According to harmonic transition-state theory on optB88-vdW//rev-vdW-DF2, MoN* + * → Mo* + N* on Mo(111), with * a surface site (remark: the same calculation in rev-vdW-DF2 missed its lab check on barriers) has a log10(k_1/s⁻¹), forward step, T = 200 °C of 4.7, a log10(k_1/s⁻¹), forward step, T = 300 °C of 6.2, a log10(k_1/s⁻¹), forward step, T = 400 °C of 7.2 and a 300 °C reverse rate constant per site at unit coverages, log10(k/s⁻¹) of 3.6.

At the harmonic transition-state theory on rev-vdW-DF2 level, the reaction CH2C(CH2)CH2O* → tmm* + O* on Ru(10-15) (tmm: trimethylenemethane) (remark: this method missed its lab check on barriers) shows a log10(k_1/s⁻¹), forward step, T = 200 °C of 5.6, a log10(k_1/s⁻¹), forward step, T = 300 °C of 6.9, a log10(k_1/s⁻¹), forward step, T = 400 °C of 7.8 and a 300 °C reverse rate constant per site at unit coverages, log10(k/s⁻¹) of -3.8.